Computed values

[r²SCAN] CeCoGa5 [#123]: principal EFG component V_zz at the Co site = -1.54 ×10²¹ V/m², EFG asymmetry (Co) = 0.00, absolute value of the nuclear quadrupole coupling constant of cobalt = 15.6 MHz, highest Co NQR frequency = 3.35 MHz